## Rb2Ag2ZrSe4 (C222)
r2SCAN+rVV10 results
mean Bader basin volume (Rb): 28.9 Å³
mean Bader basin volume (Ag): 23.3 Å³
mean Bader basin volume (Zr): 14.9 Å³
mean Bader basin volume (Se): 36.4 Å³